The (100) surface of Sr2NiNbO6 (I4/m) was studied in r2SCAN, where its surface energy γ equals 1.30 J m-2.
AlO(OH) (No. 12) was studied in r2SCAN, where its crystal density equals 3.28 g cm⁻³, its energy above the lowest-energy combination of other phases equals 44 meV per atom and its cohesive energy equals 5.36 eV/atom. As measured, AlO(OH) (diaspore, Pnma) has a density of 3.378 g/cm³ (X-ray).